Computed values

Task: estimate the r²SCAN result for an O atom (bonded to 1 In, 1 Ga and 1 Zn at 1.88 to 2.30 Å) in underdense amorphous InGaZnO₄ of density 4.75 g/cm³ (defect-free, quenched sample 8) (remark: such values missed their lab check; a learned potential made the glass).
Answer: C_Q (e²qQ/h) of ¹⁷O 5.09 MHz and EFG tensor asymmetry 0.09